Computed values

PBEsol+DMFT predicts that the (110) Ni2FeMn3 surface in No. 123 (6.0 Å thick film) has a largest lasting moment of a d shell in the paramagnet of 3.815 μB and a largest instantaneous moment of a d shell of 3.914 μB. PBEsol+DMFT predicts that the (100) PtCo2Mo surface in No. 119 (3.7 Å thick film) has a largest lasting moment of a d shell in the paramagnet of 1.187 μB, a largest instantaneous moment of a d shell of 1.906 μB and a mass enhancement of the quasiparticles of 2.603. PBEsol+DMFT predicts that a neutral missing Sb atom (VSb) in NiBa3Sb2O9 in No. 164 (30-site supercell) has a largest lasting moment of a d shell in the paramagnet of 1.550 μB and a largest instantaneous moment of a d shell of 1.713 μB. PBEsol+DMFT predicts that a neutral Al antisite on the Fe site (AlFe) (site 2 of 2) in AlFe6Ge in No. 187 (24-site supercell) has a largest lasting moment of a d shell in the paramagnet of 1.588 μB and a largest instantaneous moment of a d shell of 2.237 μB. PBEsol+DMFT predicts that PbRuLaSi in No. 11 has a largest lasting moment of a d shell in the paramagnet of 0.077 μB, a largest instantaneous moment of a d shell of 1.451 μB and a mass enhancement of the quasiparticles of 1.057. PBEsol+DMFT gives a neutral missing Sc atom (VSc) in Ni4RhSc in No. 216 (24-site supercell) a largest lasting moment of a d shell in the paramagnet of 0.300 μB and a largest instantaneous moment of a d shell of 1.212 μB. PBEsol+DMFT gives AlCoRhRu in No. 156 a largest lasting moment of a d shell in the paramagnet of 1.128 μB, a largest instantaneous moment of a d shell of 1.780 μB and a mass enhancement of the quasiparticles of 2.161. PBEsol+DMFT predicts that a Mn dopant on a Pt site (MnPt) in L10 PtCo in No. 123 (with 6.25% manganese) has a largest lasting moment of a d shell in the paramagnet of 3.657 μB and a largest instantaneous moment of a d shell of 3.808 μB. PBEsol+DMFT predicts that a W dopant on a Mn site (WMn) in full-Heusler SnCo2Mn (substituted fraction x = 1/8) has a largest lasting moment of a d shell in the paramagnet of 3.589 μB and a largest instantaneous moment of a d shell of 3.732 μB. PBEsol+DMFT gives AgRuO3 in No. 47 a largest lasting moment of a d shell in the paramagnet of 0.441 μB and a largest instantaneous moment of a d shell of 1.611 μB. PBEsol+DMFT predicts that a Pb dopant on a Ti site (PbTi) (3-fold site) in ε-titanium monoxide (substituted fraction x = 1/18) has a largest lasting moment of a d shell in the paramagnet of 0.083 μB and a largest instantaneous moment of a d shell of 1.501 μB. PBEsol+DMFT gives an Au dopant on an Al site (AuAl) in G-phase Al12Mn (with 8.33% gold) a largest lasting moment of a d shell in the paramagnet of 0.470 μB and a largest instantaneous moment of a d shell of 1.966 μB. PBEsol+DMFT predicts that lithium chromium pyrophosphate in No. 4 has a largest lasting moment of a d shell in the paramagnet of 2.946 μB and a largest instantaneous moment of a d shell of 3.072 μB. PBEsol+DMFT predicts that CuCo3Nb2 in No. 40 has a largest lasting moment of a d shell in the paramagnet of 0.442 μB, a largest instantaneous moment of a d shell of 1.775 μB and a mass enhancement of the quasiparticles of 1.508. PBEsol+DMFT gives MoYO3 in No. 62 (remark: not the ground state) a largest lasting moment of a d shell in the paramagnet of 2.651 μB and a largest instantaneous moment of a d shell of 2.848 μB. PBEsol+DMFT predicts that Mn3Fe2Ge3 in P63/mcm has a largest lasting moment of a d shell in the paramagnet of 2.738 μB and a largest instantaneous moment of a d shell of 3.106 μB. PBEsol+DMFT gives VTiZrN4 in No. 36 a largest lasting moment of a d shell in the paramagnet of 0.188 μB, a largest instantaneous moment of a d shell of 1.613 μB and a mass enhancement of the quasiparticles of 1.220. PBEsol+DMFT gives a neutral Cr antisite on the Al site (CrAl) in AlPt2Cr in No. 123 (32-site supercell) a largest lasting moment of a d shell in the paramagnet of 3.951 μB and a largest instantaneous moment of a d shell of 4.098 μB. PBEsol+DMFT predicts that RuLa2Si in No. 160 has a largest lasting moment of a d shell in the paramagnet of 0.065 μB and a largest instantaneous moment of a d shell of 1.479 μB. PBEsol+DMFT gives MnFeHfSi2 in I-4m2 a largest lasting moment of a d shell in the paramagnet of 2.006 μB and a largest instantaneous moment of a d shell of 2.561 μB. PBEsol+DMFT gives an Ir dopant on a Co site (IrCo) (site 1 of 2) in Al4CuNiCo2 in No. 25 (substituted fraction x = 1/8) a largest lasting moment of a d shell in the paramagnet of 0.176 μB and a largest instantaneous moment of a d shell of 1.336 μB. PBEsol+DMFT gives sodium ferrite in No. 7 a largest lasting moment of a d shell in the paramagnet of 4.652 μB and a largest instantaneous moment of a d shell of 4.683 μB. PBEsol+DMFT predicts that a Ru dopant on an In site (RuIn) in corundum-type indium sulfide (substituted fraction x = 1/12) has a largest lasting moment of a d shell in the paramagnet of 0.671 μB and a largest instantaneous moment of a d shell of 1.488 μB. PBEsol+DMFT gives Rb2LiCrBr6 in P-3m1 a largest lasting moment of a d shell in the paramagnet of 3.159 μB and a largest instantaneous moment of a d shell of 3.330 μB. PBEsol+DMFT gives NiMg4O5 in No. 12 a largest lasting moment of a d shell in the paramagnet of 1.885 μB and a largest instantaneous moment of a d shell of 1.914 μB. PBEsol+DMFT gives K2NiF4-type NiRb2F4 a largest lasting moment of a d shell in the paramagnet of 1.930 μB and a largest instantaneous moment of a d shell of 1.948 μB. PBEsol+DMFT gives the (100) AuNb surface in No. 67 (3.6 Å thick film) a largest lasting moment of a d shell in the paramagnet of 0.205 μB, a largest instantaneous moment of a d shell of 1.790 μB and a mass enhancement of the quasiparticles of 1.161. PBEsol+DMFT predicts that Mn substituting for Si (site 1 of 3) in SiGe in P63mc (1 in 18) has a largest lasting moment of a d shell in the paramagnet of 4.207 μB and a largest instantaneous moment of a d shell of 4.321 μB. PBEsol+DMFT gives CrTi2Zr2N5 in No. 160 a largest lasting moment of a d shell in the paramagnet of 2.386 μB and a largest instantaneous moment of a d shell of 2.741 μB. PBEsol+DMFT predicts that the (110) surface of Pd2AgSn in Fm-3m (6.8 Å film) has a largest lasting moment of a d shell in the paramagnet of 0.019 μB, a largest instantaneous moment of a d shell of 0.658 μB and a mass enhancement of the quasiparticles of 1.015. PBEsol+DMFT predicts that a C dopant on a N site (CN) in manganese gallium nitride in No. 166 (substituted fraction x = 1/7) has a largest lasting moment of a d shell in the paramagnet of 1.293 μB and a largest instantaneous moment of a d shell of 2.324 μB. PBEsol+DMFT predicts that the (100) Ni2SrSi surface in No. 59 (4.0 Å thick film) has a largest lasting moment of a d shell in the paramagnet of 0.034 μB, a largest instantaneous moment of a d shell of 0.907 μB and a mass enhancement of the quasiparticles of 1.154.